Simulation summary

HSE06 on r2SCAN+rVV10 geometries predicts that tetragonal (P42/nmc) Hf<sub>0.5</sub>Zr<sub>0.5</sub>O<sub>2</sub>:Sr with Sr at a cation-site fraction of 3.12% and compensating V_O at an O-site fraction of 1.56% (Zr<sub>16</sub>Hf<sub>15</sub>SrO<sub>63</sub> SQS supercell, one configuration, matched to the polar phase's (001) plane at +1% biaxial strain, own lowest-energy orientation) (remark: not checked against measurements; the tetragonal cell is distorted, and is tetragonal only on average) has a calculated bandgap (counting any defect levels) of 5.49 eV. LDA gives layered hexagonal (held flat) Al0.75Sc0.25N with La on 8.33% of the cation sites (clamped to the wurtzite phase's (0001) plane at +2% biaxial strain, one quasi-random Al32Sc12La4N48 cell) (remark: the same calculation in HSE06 missed its lab check) a calculated bandgap (counting any defect levels) of 1.36 eV. HSE06 on r2SCAN+rVV10 geometries gives ZrO<sub>2</sub> with the monoclinic P21/c structure and 3.12% cationic substitution by Ce (zero stress, one Zr<sub>31</sub>CeO<sub>64</sub> special quasirandom structure (SQS)) (remark: not checked against measurements) a calculated bandgap (counting any defect levels) of 4.11 eV. HSE06 on r2SCAN+rVV10 geometries predicts that AlN (wurtzite), Zn content 8.33% and Ti content 8.33% of cation sites (σ = 0, Al<sub>40</sub>Zn<sub>4</sub>Ti<sub>4</sub>N<sub>48</sub> SQS (one configuration), lowest path found for P reversal of 48 f.u., no constraint on the path) has a calculated bandgap (at the transition state) of 2.95 eV. HSE06 on r2SCAN+rVV10 geometries gives the antipolar Pbca phase of HfO<sub>2</sub> with Al and Ta substituted on 3.12% and 3.12% of the cation sites, respectively (zero stress, one Hf<sub>30</sub>AlTaO<sub>64</sub> special quasirandom structure (SQS)) (remark: not checked against measurements) a calculated bandgap (counting any defect levels) of 5.33 eV. HSE06 on r2SCAN+rVV10 geometries predicts that AlN (wurtzite), Zn content 16.7% and Ti content 16.7% of cation sites ((0001)-oriented film at 0% biaxial strain, single Al<sub>32</sub>Zn<sub>8</sub>Ti<sub>8</sub>N<sub>48</sub> special quasirandom structure) (remark: this method missed its lab check) has a calculated bandgap (counting any defect levels) of 2.49 eV. HSE06 on r2SCAN+rVV10 geometries gives polar orthorhombic (Pca21) ZrO2 with Ge on 6.25% of the cation sites ((001) film at +2% biaxial strain, one quasi-random Zr30Ge2O64 cell, lowest unconstrained path found for polarization reversal in 32 formula units) a calculated bandgap (at the transition state) of 5.50 eV. HSE06 on r2SCAN+rVV10 geometries predicts that rock salt GaN with Zn on 2.08% of the cation sites and O on 2.08% of the anion sites (stress-free, one quasi-random Ga47ZnN47O cell) (remark: this method missed its lab check) has a calculated bandgap (counting any defect levels) of 2.00 eV. HSE06 on r2SCAN+rVV10 geometries predicts that (La, Ta) co-doped rutile TiO<sub>2</sub> with 1 La and 1 Ta on Ti sites in 8 formula units (lowest-energy config. found, stress σ = 0, s.g. P1) (remark: not checked against measurements; the rutile cell is partly reconstructed) has a calculated bandgap of 4.13 eV. HSE06 on r2SCAN+rVV10 geometries predicts that antipolar orthorhombic Pbca ZrO<sub>2</sub> with a titanium cation fraction of 6.25% (Zr<sub>30</sub>Ti<sub>2</sub>O<sub>64</sub> SQS supercell, one configuration, matched to the polar phase's (001) plane at +1% biaxial strain, own lowest-energy orientation) (remark: not checked against measurements) has a calculated bandgap (counting any defect levels) of 4.63 eV. r2SCAN+rVV10 gives the P21/c monoclinic phase of HfO<sub>2</sub> with Sc dopants on 12.5% of cation sites and Nb co-dopants on 12.5% (zero stress, one Hf<sub>24</sub>Sc<sub>4</sub>Nb<sub>4</sub>O<sub>64</sub> special quasirandom structure (SQS)) (remark: not checked against measurements) a calculated bandgap (counting any defect levels) of 3.25 eV. HSE06 on r2SCAN+rVV10 geometries gives polar orthorhombic (Pca2_1) HfO<sub>2</sub>, Si on 6.25% of cation sites, uncompensated O vacancies on 3.12% of O sites (zero pressure, single Hf<sub>30</sub>Si<sub>2</sub>O<sub>62</sub> SQS realization, uniform (no nucleation or domain walls) switching through the tetragonal phase) (remark: the tetragonal structure is distorted) a calculated bandgap (at the transition state) of 2.57 eV. HSE06 predicts that polar orthorhombic (Pca21) ZrO2 with S on 3.12% of the anion sites (stress-free, Zr32O62S2 cell) (remark: not checked against measurements) has a calculated bandgap (counting any defect levels) of 3.70 eV. r2SCAN predicts that the P21/c monoclinic phase of ZrO<sub>2</sub> with Y dopants on 3.12% of cation sites and V co-dopants on 3.12% (zero stress, one Zr<sub>30</sub>YVO<sub>64</sub> special quasirandom structure (SQS)) (remark: not checked against measurements) has a calculated bandgap (counting any defect levels) of 2.12 eV. PBEsol gives wurtzite AlN with B on 16.7% of the cation sites ((0001) film at -1% biaxial strain, one quasi-random Al40B8N48 cell) (remark: the same calculation in HSE06 missed its lab check) a calculated bandgap (counting any defect levels) of 4.39 eV. HSE06 on r2SCAN+rVV10 geometries gives layered hexagonal (held flat) Al0.67Sc0.33N with Ca on 2.08% of the cation sites and O on 2.08% of the anion sites (stress-free, one quasi-random Al31Sc16CaN47O cell) (remark: this method missed its lab check) a calculated bandgap (counting any defect levels) of 2.80 eV. HSE06 on r2SCAN+rVV10 geometries gives a 90° (101) domain wall with head-to-tail polarization in ferroelectric Pca2_1 ZrO<sub>2</sub> (a twin that exchanges a and c, by the operation (c,-b,a)) (remark: not checked against measurements) a calculated bandgap (of a single domain, on the supercell's k-mesh) of 5.52 eV, a calculated bandgap (with the walls, on the supercell's k-mesh) of 5.21 eV, a ΔE<sub>v</sub> (relative to single domain) of 0.25 eV, a CBO relative to a single domain of -0.06 eV and a size of the potential step across the wall of 0.24 eV. HSE06 on r2SCAN+rVV10 geometries predicts that wurtzite GaN with Zn on 8.33% of the cation sites and Si on 8.33% of the cation sites ((0001) film at -2% biaxial strain, one quasi-random Ga40Zn4Si4N48 cell) (remark: this method missed its lab check) has a calculated bandgap (counting any defect levels) of 2.98 eV. HSE06 predicts that tetragonal (P42/nmc) ZrO2 with Y on 12.5% of the cation sites and compensating vacancies on 3.12% of the O sites, with the dopants filling adjacent cation planes in turn, normal to the polar phase's c axis (stress-free, Zr28Y4O62 cell) (remark: not checked against measurements; the tetragonal cell is distorted, and is tetragonal only on average) has a calculated bandgap (counting any defect levels) of 5.64 eV. HSE06 on r2SCAN+rVV10 geometries predicts that polar orthorhombic HfO<sub>2</sub> (space group Pca2₁) (film orientation (011), biaxial strain +3%, switching mode uniform, path with polar and spacer layers exchanged) has a calculated bandgap (at the transition state) of 6.76 eV. optB86b-vdW gives a 4-layer stack of GaSe in AbbA BccB CaaC AbbA stacking (stacking order: bottom → top, anions: uppercase) (remark: not checked against measurements) a calculated bandgap of 1.11 eV. r2SCAN gives polar Pca2₁ HfO<sub>2</sub> containing Sr on 6.25% of cation sites together with compensating O-site vacancies on 3.12% of O sites ((111)-oriented film at 0% biaxial strain, single Hf<sub>30</sub>Sr<sub>2</sub>O<sub>62</sub> special quasirandom structure) (remark: not checked against measurements) a calculated bandgap (counting any defect levels) of 4.15 eV. LDA predicts that ZnO (wurtzite), Na content 4.17% and Sc content 4.17% of cation sites (zero stress, one Zn<sub>44</sub>Na<sub>2</sub>Sc<sub>2</sub>O<sub>48</sub> special quasirandom structure (SQS)) (remark: the same calculation in HSE06 missed its lab check) has a calculated bandgap (counting any defect levels) of 0.96 eV. r2SCAN+rVV10 predicts that tetragonal (P42/nmc) ZrO<sub>2</sub>:Sc with Sc at a cation-site fraction of 6.25% and compensating V_O at an O-site fraction of 1.56% (Zr<sub>30</sub>Sc<sub>2</sub>O<sub>63</sub> SQS supercell, one configuration, matched to the polar phase's (111) plane at +3% biaxial strain, own lowest-energy orientation) (remark: not checked against measurements; the tetragonal cell is distorted, and is tetragonal only on average) has a calculated bandgap (counting any defect levels) of 4.19 eV.